Crystal & Symmetry & Functional & Result \\
\hline
Sr2FeAl3O8 & P21 & r2SCAN & density ρ 3.72 g/cc; decomposition energy ΔE$_{d}$ (compound minus competing phases) 30 meV atom⁻¹; E$_{coh}$ 5.99 eV/atom \\
WCoSr$_{2}$O$_{6}$ & P2$_{1}$/c, monoclinic & r2SCAN+U & density ρ 6.83 g/cc; decomposition energy ΔE$_{d}$ (compound minus competing phases) -39 meV atom⁻¹ \\
NiTh$_{4}$Ge$_{8}$ & Pmm2, orthorhombic & r2SCAN & density ρ 9.08 g/cc; decomposition energy ΔE$_{d}$ (compound minus competing phases) 12 meV atom⁻¹; E$_{coh}$ 5.26 eV/atom; DOS at E$_{F}$ 0.30 per eV per atom \\
RhCu8 & I4/mmm & r2SCAN & density ρ 9.60 g/cc; decomposition energy ΔE$_{d}$ (compound minus competing phases) 7 meV atom⁻¹; E$_{coh}$ 4.06 eV/atom; DOS at E$_{F}$ 0.39 per eV per atom \\